Crystal, Symmetry, Theory, DOS(E_F) [per eV per atom]
TiTaB, Cmcm, r²SCAN, 0.91
NdPdSb2, P4/nmm, r²SCAN, 0.61
YTi5, P-62m, r²SCAN, 0.90
Sc2Mn4Cu3C3, C2/c, r²SCAN, 0.49
La3Ga3Ge2, Cmcm, r²SCAN, 0.50
Mg2Cu3Ge2, C2/m, r²SCAN, 0.29
GaVI4, P2/m, r2SCAN+U+rVV10, 0.24
PdIn2Sn2, I4_1/amd, r²SCAN, 0.45